Calculated properties

| Compound | Space group | Case | Method | Remark | Result |
|---|---|---|---|---|---|
| trigonal WMo7N8 | P3m1, No. 156 | - | GGA-PBE | doubtful: it includes the strain energy of another functional's geometry | E_form -0.43 eV/atom |
| tetragonal BaHfZn2 | P4/mmm, No. 123 | -2% uniaxial strain parallel to [110] | SevenNet-l3i5 (machine-learned potential) | doubtful: it relaxed to a cell whose proportions differ from the given one's by over 8%; without LO-TO splitting | highest Γ-point phonon frequency 159 cm^-1 |
| monoclinic VMoS4 | C2/m, No. 12 | - | LDA | - | density of states N(E) averaged over approximately EF ± 0.2 eV 0.486 states/eV per atom |
| monoclinic Mg5ZnO6 | C2/m, No. 12 | - | rigid-ion Morse (force field) | - | mean atomic volume 9.4 Å³/atom |
| tetragonal InGaAl2N4 | I-4, No. 82 | external pressure of 2.5 GPa | PBE+D3 | - | computed Eg^dir 2.169 eV |
| monoclinic Zr2TaNbSi4 | P2/m, No. 10 | (100) in-plane biaxial strain of -1% | GGA-PBEsol | - | mean atomic volume 17.6 Å³/atom |
| TaNb3AsP3 | Pmm2 | -1.5% uniaxial strain along [100] | RPBE | doubtful | density of states N(E) averaged over approximately EF ± 0.2 eV 0.126 states/eV per atom |
| monoclinic Zr2TiSnS8 | P2/m, No. 10 | +1.5% uniaxial strain parallel to [100] | PBE+D3(BJ) | - | longest Ti bond length in the first coordination shell 2.486 angstrom; average lateral strain -0.325 % |
| orthorhombic LaNiGe2O7 | Cmme, No. 67 | - | PBE+U | - | E_form -2.27 eV/atom |
| RuNiAl2 | Fm-3m | - | r²SCAN | - | density of states N(E) averaged over approximately EF ± 0.2 eV 0.378 states/eV per atom; average Fermi velocity 4.436 10⁵ m/s; polycrystalline shear modulus in the Voigt-Reuss-Hill approximation 100.8 GPa; isotropic Young's modulus in the Voigt–Reuss–Hill (VRH) scheme 258.7 GPa; second-order elastic constant C11 291.6 GPa; second-order elastic constant C12 152.6 GPa |
| perovskite gadolinium scandate | - | (001)-plane biaxial strain: +3%, cell clamped out of plane | GGA-PBE | - | magnetic moment 1.40 μ_B/atom |
| tetragonal CrFeB2 | I4_1md, No. 109 | - | SevenNet-l3i5 (machine-learned potential) | - | second-order elastic constant C44 141.8 GPa; VRH Poisson's ratio 0.302; longitudinal sound velocity vl (polycrystalline) 7.971 km s⁻¹; transverse acoustic velocity vT in polycrystalline form 4.245 km s⁻¹; Debye temperature from elastic constants 697.9 K |